Simulation summary

We ran DFT (LDA) on Hf2RuPd (P4/mmm) and found that its density of states within about 0.2 eV of the Fermi level is 0.709 states/eV per atom and its mean Fermi velocity is 4.717 10⁵ m/s. When Sn3Pb5 (P-43m, #215) is calculated with DFT (PBEsol), the density of states within about 0.2 eV of the Fermi level is 0.195 states/eV per atom. When CaAg2In (Fm-3m, #225) is calculated with DFT (r2SCAN), the density of states within about 0.2 eV of the Fermi level is 0.415 states/eV per atom, the mean Fermi velocity is 8.418 10⁵ m/s, the shear modulus (Hill average) is 19.04 GPa, the Young's modulus (Hill average) is 51.75 GPa, the elastic constant C11 is 76.32 GPa and the elastic constant C12 is 53.73 GPa. We ran LDA (VWN) on HfIn2 (P4/mmm, #123) and found that its density of states within about 0.2 eV of the Fermi level is 0.697 states/eV per atom and its mean Fermi velocity is 5.185 10⁵ m/s. When Ca2PdNiZn (Imm2) (at 5 GPa) is calculated with DFT (PBEsol), the density of states within about 0.2 eV of the Fermi level is 0.455 states/eV per atom. When RhRu (Pm-3m, #221) is calculated with DFT (r2SCAN), the density of states within about 0.2 eV of the Fermi level is 1.408 states/eV per atom, the mean Fermi velocity is 4.577 10⁵ m/s, the spin polarisation near the Fermi level is -33.42 % and the largest spin moment on one atom is 1.451 μB. When BaAl2Si2 (I4/mmm) is calculated with TM, the density of states within about 0.2 eV of the Fermi level is 0.228 states/eV per atom. When ScTa3Zr2 (P-62m) is calculated with hybrid DFT (HSE06), the density of states within about 0.2 eV of the Fermi level is 0.896 states/eV per atom. We ran rVV10 on Si4GeSn3 (Pmm2, #25) (biaxially strained by +1.6% in the (010) plane, cell otherwise fixed) and found that its density of states within about 0.2 eV of the Fermi level is 0.066 states/eV per atom, its energy relative to the unstrained cell is 5.569 meV/atom and its mean in-plane stress, positive in tension is 2.006 GPa. When Sc3AlO (Pm-3m, #221) is calculated with DFT (r2SCAN), the density of states within about 0.2 eV of the Fermi level is 0.662 states/eV per atom, the shear modulus (Hill average) is 68.76 GPa, the Young's modulus (Hill average) is 170.4 GPa, the elastic constant C11 is 193.2 GPa, the elastic constant C12 is 66.98 GPa and the elastic constant C44 is 72.79 GPa. When HfNi5 (Cmmm, #65) (biaxially strained by -1.5% in the (100) plane) is calculated with TASK (remark: doubtful: the average over energy may be far from the value at the Fermi level itself, and can even change the other way), the density of states within about 0.2 eV of the Fermi level is 0.890 states/eV per atom. We ran hybrid DFT (HSE06) on La2Ir2Ni (Immm, #71) (biaxially strained by +4.5% in the (001) plane, cell otherwise fixed) and found that its density of states within about 0.2 eV of the Fermi level is 0.414 states/eV per atom, its energy relative to the unstrained cell is 65.16 meV/atom and its mean in-plane stress, positive in tension is 9.709 GPa. We ran optB86b-vdW on PtTe2 (P-3m1) (-1% uniaxial strain along [11-20]) and found that its density of states within about 0.2 eV of the Fermi level is 0.433 states/eV per atom, its mean Fermi velocity is 5.658 10⁵ m/s, its energy relative to the unstrained cell is 0.892 meV/atom and its uniaxial stress, positive in tension is -1.044 GPa. When Mg4NiZn3 (P4/mmm, #123) is calculated with r2SCAN+rVV10, the density of states within about 0.2 eV of the Fermi level is 0.333 states/eV per atom. When Ga4N3As (P3m1, #156) (biaxially strained by +1.5% in the (10-10) plane) is calculated with DFT (LDA), the density of states within about 0.2 eV of the Fermi level is 0.116 states/eV per atom. When LiZrSe2 (P-3m1, #164) is calculated with HSEsol, the density of states within about 0.2 eV of the Fermi level is 0.342 states/eV per atom and the mean Fermi velocity is 6.104 10⁵ m/s.